Simulation summary

- ordered Sn0.5Si3.5C in Cm: GFN1-xTB (tight binding) DOS near E_F (about ±0.4 eV) 0.101 states/eV per atom
- Ti4AlC2S in P-6m2: PET-MAD-S 1.6 (machine-learned potential) lowest ω_opt(Γ) (< 0 if imaginary) 125.4 cm-1
- VRh8 intermetallic, (100) thin film, about 8 Å thick ({110} on the underlying cubic axes), with Ir for the outermost Rh: GGA-PBEsol work function 5.0 eV
- Au2AsPO8 in P-4: GGA-PBEsol polycrystalline longitudinal elastic wave velocity v_l 4.008 km s⁻¹, speed of sound (shear waves, polycrystal) 2.391 km s⁻¹, elastic Debye temperature θ_D 333.9 K
- Ti4WRu3 intermetallic in P4/mmm, (110) face, 4.3 Å film: HSE theoretical bandgap energy 0.0 eV
- K2BaCuN6O12 in Fmmm: r2SCANh theoretical max. energy gap near E_F 1.921 eV, theoretical energy gap between occupied and unoccupied states 1.921 eV, highest spin magnetic moment among all atomic sites 0.627 μB
- HfSnS2Te2 in P-3m1, neutral Sn-on-Te antisite, 24-atom cell, from the pure elements: OFR2 (remark: doubtful: it includes the strain energy of another functional's geometry) formation energy 2.5 eV
- Sb2Se3 in P2_1/c, atomically thin sheet, 1 layer: vdW-DF-C09 CBM depth below vacuum 3.8 eV; vs experiment: Sb2Se3 (Pnma): electron affinity = 4.15 eV
- GaAl4PAs4 in P1, substitutional Sb impurity at the As site (site 4 of 4), 1 in 12: BEEF-vdW (remark: doubtful: it includes the strain energy of another functional's geometry) substitution energy 0.9 eV
- La2InGa in P4/mmm, (110) surface, 8.0 Å film: MS-PBEl (remark: doubtful: it includes the strain energy of another functional's geometry) surface energy γ 0.8 J/m2
- PdNi7GeSi7 in Pm, neutral vacant Si site (site 3 of 7), 32-atom cell, from the pure elements: PET-MAD-S 1.6 (machine-learned potential) formation energy 1.7 eV
- FeIr2Ni8 intermetallic in C2/m, (110) face, 10.3 Å film: vdW-DF DOS near E_F (about ±0.2 eV) 1.451 states/eV per atom, DOS spin polarization near E_F -28.18 %, highest spin magnetic moment among all atomic sites 2.868 μB
- γ-Mg2GeO4, substitutional P impurity at the O site, 1 in 32: LDA theoretical max. energy gap near E_F 1.496 eV, theoretical energy gap between occupied and unoccupied states 0.000 eV; vs experiment: Mg2GeO4 (spinel, Fd-3m): optical gap = 5.1 eV (film, spectroscopic ellipsometry)
- Mo3VTeSSe6 in Pm: LDA mean atomic volume 20 A^3/atom
- titanium indium oxide (Ti9In3O2) in P-3m1, substitutional Zr impurity at the Ti site (13-fold site), 1 in 18: PET-OMat-S (machine-learned potential) substitution energy 0.2 eV
- rubidium potassium iodide (RbK2I3) in P-3m1, neutral vacant Rb site, 24-atom cell, from the pure elements: r²SCAN formation energy 4.8 eV
- GdAg2 intermetallic in I4/mmm, (001) face, 13.9 Å film: r²SCAN work function 4.3 eV
- Hf5C4N in C2/m: PET-OMat-S (machine-learned potential) ΔH_f -1.2 eV per atom
- lanthanum nickel oxide (La2Ni2O5) in P4_2/m, (101) face, 8.3 Å film: HISS+SOC theoretical bandgap energy 3.5 eV
- Nb2S in C2/m: GGA-PBEsol ΔH_f -0.8 eV per atom
- Si3C in R3: r²SCAN theoretical max. energy gap near E_F 0.813 eV, theoretical energy gap between occupied and unoccupied states 0.813 eV
- Mg4LaIr2 intermetallic in P4_2/mnm, (001) face, 10.0 Å film: vdW-DF (remark: doubtful: it includes the strain energy of another functional's geometry) surface energy γ 1.3 J/m2
- La4InGa2 intermetallic in R-3m, (10-11) face, 8.9 Å film: r2SCAN+SOC surface energy γ 0.8 J/m2
- TiPtAuCu intermetallic in I-4m2, (100) face, 11.7 Å film: r2SCAN+SOC work function 4.9 eV